Simulation summary

Task: estimate the r2SCAN+rVV10 result for PbTiO$_3$ perovskite (film with -2% biaxial strain in the (110) plane, Pm symmetry, pseudocubic frame with a ≤ b) (remark: not checked against measurements; the cell is polar, so this may be a frozen ferroelectric's response).
Answer: ionic polarization from formal charges 48.6 μC/cm²

Q: What does PBEsol give for KNbO$_3$ perovskite (epitaxial (111) film, -2% in-plane biaxial strain, R3m symmetry, axes a$_{pc}$ ≤ b$_{pc}$ ≤ c$_{pc}$) (remark: not checked against measurements; the cell is polar, so this may be a frozen ferroelectric's response)?
A: The ionic polarization from formal charges is 23.1 μC/cm².

Task: estimate the LDA result for a perovskite cell of 8 SrTiO$_3$ units with co-substitution of 2 Sr by Ba and 2 Ti by Zr (a single unstressed quasirandom cell of Cc symmetry, pseudocubic lattice parameters a ≤ b ≤ c) (remark: not checked against measurements; the cell is polar, so this may be a frozen ferroelectric's response; omits the quantum motion that keeps real SrTiO3 non-polar; includes local shifts around the defects).
Answer: ionic polarization from formal charges 16.7 μC/cm²

Task: estimate the r2SCAN+rVV10 result for a perovskite cell of 8 SrTiO$_3$ units with co-substitution of 1 Sr by Bi and 1 Ti by Sc (one quasi-random cell, stress-free, space group R3, pseudocubic axes a ≤ b ≤ c) (remark: not checked against measurements; the cell is polar, so this may be a frozen ferroelectric's response; omits the quantum motion that keeps real SrTiO3 non-polar; includes local shifts around the defects).
Answer: ionic polarization from formal charges 25.2 μC/cm²

Task: estimate the r2SCAN+rVV10 result for a perovskite cell of 8 BaTiO$_3$ units with co-substitution of 2 Ba by Sr and 2 Ti by Zr (monoclinic Cm, one special quasirandom structure, stress-free, pseudocubic axes a ≤ b ≤ c) (remark: not checked against measurements; the cell is polar, so this may be a frozen ferroelectric's response; includes local shifts around the defects).
Answer: ionic polarization from formal charges 21.7 μC/cm²

Q: What does r2SCAN+rVV10 give for TiO$_2$:Y,P (rutile, 1 Y_Ti + 1 P_Ti in 16 f.u.) (lowest-energy arrangement identified, zero stress, space group P1, ideal rutile cell setting with a ≤ b) (remark: not checked against measurements; the rutile cell can't hold a distortion that may lower it; the cell is polar, so this may be a frozen ferroelectric's response; undoped rutile TiO2 comes out much too soft; includes local shifts around the defects)?
A: The ionic polarization from formal charges is 10.6 μC/cm².

Task: estimate the LDA result for TiO$_2$:Ga,Sb (rutile, 1 Ga_Ti + 1 Sb_Ti in 16 f.u.) (lowest-total-energy arrangement found, relaxed lattice and positions, Fmm2, b ≥ a in ideal rutile axes) (remark: not checked against measurements; the cell is polar, so this may be a frozen ferroelectric's response; undoped rutile TiO2 comes out much too soft; includes local shifts around the defects).
Answer: ionic polarization from formal charges 1.4 μC/cm²

Q: What does r2SCAN+rVV10 give for perovskite BaTiO3 with 1 Zn for Ba in 8 formula units (stress-free, space group P4mm, pseudocubic axes a ≤ b ≤ c) (remark: not checked against measurements; the cell is polar, so this may be a frozen ferroelectric's response; includes local shifts around the defects)?
A: The ionic polarization from formal charges is 38.4 μC/cm².